Computed values

1. O-precovered Ru(0001) (0.25 ML, hcp sites, 2×2), surface Ru atom (bonded to 9 Ru, and to Cl and Ti of the adsorbate; 1.2 Å below the adsorbate-free surface's top heavy atom) beside intact adsorbed TiCl4, coverage 0.99 per nm²: PBEsol ΔSCF on r2SCAN+rVV10 geometries (remark: its lab check passed, but had no case like this; partly dissociated, with a bond stretched by over 18%; at best metastable, as a reacted form is lower; a bond of the surface opens) Ru 3d5/2 BE (vs. EF, one-point calibration to experiment) 279.81 eV, binding energy offset of the ruthenium 3d5/2 photoemission peak from the substrate's own peak -0.18 eV
2. RuAl(110) (clean surface), surface Ru atom (bonded to H, 6 Al and 4 Ru; level with the adsorbate-free surface's top heavy atom) beside intact adsorbed SiMe3(NMe2), coverage 1.00 per nm²: PBEsol ΔSCF on r2SCAN+rVV10 geometries (remark: its lab check passed, but had no case like this; its calibration, in a metal, may not carry over) Ru 3d5/2 BE (vs. EF, one-point calibration to experiment) 278.63 eV